Q: What does r2SCAN meta-GGA give for Y2Ti(AsF6)4F6 (space group P-1)?
A: The share of the equilibrium shape on its main form of face is 79 %.

Task: estimate the r2SCAN meta-GGA result for the (112) MoTc2B surface (space group Cmcm).
Answer: surface energy 3.2 J/m2